Formula, Symmetry, System, Method, Remark, Result, lab value
RbPbI2Br, P4/mmm, at 2 GPa, SCAN, -, m_h* (harmonic average over directions) 0.102 m0, -
ordered PbZr0.5Hf0.5O3, "P4/mmm, No. 123", -, LDA, doubtful, m_h* (harmonic average over directions) 0.444 m0, -
Pb2TiSnO6, "Pmm2, No. 25", -, r2SCAN, doubtful, m_h* (harmonic average over directions) 0.707 m0, -
ordered AlIn0.5Ga0.5O3, "P-3m1, No. 164", +0.75% uniaxial deformation along [0001], LDA, -, m_h* (harmonic average over directions) 1.496 m0; E_strain 0.460 meV atom⁻¹; uniaxial tensile stress (negative in compression) 2.237 GPa, -
Sb2Te3, "Pnma, No. 62", -2.4% uniaxial deformation along [001], PBE+D3(BJ), doubtful: the gap is so narrow that the bands may be inverted, m_h* (harmonic average over directions) 0.557 m0, "unstrained Sb2Te3 (R-3m): hole mass 0.34 m_e (lower valence band, pocket principal axis m2)"
alpha-Sb2O3, -, "ε_biax = +1% in the (001) plane, all other strains zero", r2SCAN+D3(BJ), doubtful, m_h* (harmonic average over directions) 2.086 m0, -
Sn2WO5, "C2/m, No. 12", -, PBEsol, -, m_h* (harmonic average over directions) 1.766 m0, -
Sr2PbTi3O9, P4/mmm, at 16 GPa, TPSS, -, m_h* (harmonic average over directions) 0.952 m0, -
In3Ga2P5, R3m, -, PBEsol, -, m_h* (harmonic average over directions) 0.159 m0, -
cubic BaSnO3, Pm-3m, -1% uniaxial strain along [001], PBE, doubtful, m_h* (harmonic average over directions) 1.012 m0, -
InGaO3, R32, -2% biaxial strain in the (0001) plane, PBEsol, doubtful, m_h* (harmonic average over directions) 2.132 m0, -
PbSnSSe, Amm2, +0.8% uniaxial strain along [100], rev-vdW-DF2, -, m_h* (harmonic average over directions) 0.146 m0; E_strain 0.258 meV atom⁻¹; uniaxial tensile stress (negative in compression) 0.421 GPa, -